Simulation summary

Crystal, Symmetry, Method, Result
BaCaNi2Si2, P4mm, r2SCAN, a 3.982 Å; lattice parameter c 8.804 Å
Y6P5As, C2/m, r2SCAN, a 6.990 Å; unit-cell parameter b 12.11 Å; lattice parameter c 6.990 Å; D_calc 4.545 g/cc; average distance from each atom to its closest neighbor 2.837 Å; angle between the a and c axes of the conventional cell 109.5 °